{"compound": "NH₃* on Si/Ti-terminated Ti₅Si₃(0001)", "method": "rev-vdW-DF2", "remark": "the program warned about an electronic state", "ZPE change on adsorption [eV]": 0.1, "Bader net charge Q_ads [e]": 0.05, "ΔΦ (after minus before adsorption) at one adsorbate per 1.44 nm² [eV]": -0.60, "wavenumber of the stiffest harmonic adsorbate mode [cm^-1]": 3453}
{"compound": "diffusion of Ge along the boundary of a Σ7 (321)[1̄11] symmetric tilt bicrystal of fcc Au", "method": "RPBE", "remark": "the same calculation in r2SCAN missed its lab check", "substitutional germanium energy relative to the most stable germanium state there [eV]": 0.00, "energy difference between the substitutional Ge–vacancy pair on Au sites and the most stable state of Ge there [eV]": 0.18, "ΔE of the Ge interstitial or interstitialcy vs. the most stable Ge configuration there [eV]": 0.34}
{"compound": "a-C:H network whose H atomic fraction is 36% (represented by C₉₆H₅₄)", "system": "one H2O molecule", "method": "r2SCAN+rVV10", "remark": "not checked against measurements; the glass is a bond-switching model; for the intact gas, which may also react with the glass", "permeation energy barrier ΔE_perm (top of the easiest pathway through the glass, with the free gas as zero), median value for 5 cells [eV]": 0.95, "permeation barrier including zero-point energy, from the gas phase to the top of the easiest path through the glass (median over 5 cells) [eV]": 1.03, "median percolation barrier for diffusion through 5 glass cells, each measured from its deepest site [eV]": 1.41, "ZPVE-corrected diffusion energy barrier (top of the easiest percolation path through the glass, lowest-energy site taken as zero, median over 5 cells) [eV]": 1.43}
{"compound": "underdense amorphous InGaZnO₄ of density 5.24 g/cm³", "system": "Ga atom (bonded to 4 O; 3.73 Å from the defect) at an O vacancy (charge 0; the missing O was bonded to 2 Ga and 2 Zn; nearest metals Ga at 1.5 Å, Ga at 1.6 Å, Zn at 2.5 Å, Zn at 3.3 Å and Zn at 3.6 Å)", "method": "LAK on r2SCAN geometries", "remark": "such values missed their lab check; a learned potential made the glass", "⁷¹Ga C_Q [MHz]": -11.4}